According to MGGAC, GeIBr₂ (C2/m, monoclinic) (P = 3 GPa) has an electron effective mass of 0.73 electron masses.

According to r2SCAN meta-GGA, NiZn₂O₃ (P3̄m1, trigonal) has an electron effective mass of 0.25 electron masses.

According to HSE06+D3(BJ), C₂₄H₂₈N₂O₄ (C2/c, monoclinic) (P = 3 GPa) has an electron effective mass of 1.25 electron masses.

According to PBEsol+D3(BJ), ZnAl2S2TeSe (P1) (on the lattice of ZnGa2S2TeSe) has an electron effective mass of 0.22 electron masses.

At the DFT (PBEsol) level, B₆P₅As (Cm, monoclinic) (remark: doubtful) shows an electron effective mass of 0.31 electron masses.

At the DFT (PBEsol) level, AlSc₃Mg₂O₈ (R3̄m, rhombohedral) shows an electron effective mass of 1.00 electron masses.

At the r2SCAN meta-GGA level, AlB4N5 (I-4m2) (-1% biaxial strain in the (100) plane) shows an electron effective mass of 0.49 electron masses.

According to TASK, PN₂F₅ (Immm, orthorhombic) (remark: doubtful) has an electron effective mass of 4.75 electron masses.

According to DFT (PBEsol), HgLi₂GeS₂Se₂ (Fmm2, orthorhombic) has an electron effective mass of 0.17 electron masses.

According to BEEF-vdW, CuAg3Hg2Si2S8 (P1) (at 0.5 GPa) has an electron effective mass of 0.18 electron masses.

At the mTASK level, CSe₂ (P4₂/mnm, tetragonal) (P = 3 GPa) shows an electron effective mass of 0.98 electron masses.

According to r2SCAN meta-GGA, SnSe (I4/m, tetragonal) (-0.8% isotropic strain within the (001) plane) has an electron effective mass of 0.47 electron masses.